DFT results

With r2SCAN+rVV10, we obtain for Fr₂KEuBr₆ in Fm-3m a magnetization of 0.17 T.